{"formula": "gaseous CClBr", "case": "name: bromochloromethylene", "xc": "ωB97M-V//ωB97X-D3(BJ)", "vertical ionisation energy (VIE) [eV]": 9.77, "adiabatic ionization energy (AIE) [eV]": 8.97}